Calculated properties

When the (0001) surface of MnPt3 (P63/mmc) (4.5 Å film) is calculated with HSE, the vacuum work function is 5.1 eV.

We ran r²SCAN on the (110) surface of RuCo4Ni3 (Pmm2) (10.1 Å film) (remark: doubtful) and found that its vacuum work function is 4.9 eV.

When a (100)-oriented slab of IrCuZnGa (~10 Å thick) is calculated with HSEsol, the vacuum work function is 4.6 eV.

We ran HSE on a (11-20)-oriented In3PSb2 surface (P-3m1) (6.0 Å thick) and found that its vacuum work function is 4.2 eV.